Simulation summary

Formula  Case  Functional  Remark  q(E_F = E_VBM), GaN [e]  Charge state with the lowest formation energy for E_F at the CBM of GaN [e]
three-N-backbonded Si dangling bond plus SH near the interface between Si3N4 and the polar faces of GaN  N-face (000-1) GaN/a-Si3N4 interface 2, 5.1 Å into the Si3N4  r2SCAN meta-GGA  one site in one model; shallow levels aren't counted; a lower structure may be missing; the passivant also bonds to other atoms; its rebonding leaves an atom further out short of a bond; its depth differs with its charge  2  0.00
O vacancy near the SiO2/polar-GaN interfaces  N-face (000-1) GaN/a-SiO2 interface 2, 1.4 Å into the SiO2  HISS  one site in one model; shallow levels aren't counted; includes a wider rearrangement of the stack  2  0.00